Computed values

r2SCAN predicts that Pd6Sn2Ge in Pnma (remark: the crystal is unstable) has an energy released in the reaction with solid sulfur of 0.54 eV per S atom.
r2SCAN gives BaLa3Y2ScHfO12 in P1 a bulk modulus B of 153 GPa.
r2SCAN gives the (102) surface plane of Nb10V14GaSn7H2 in Pmmm a surface energy per unit area of 1.96 J/m².
HSE06 gives Fe3GaO6 in R3 an E_form of -1.78 eV/atom.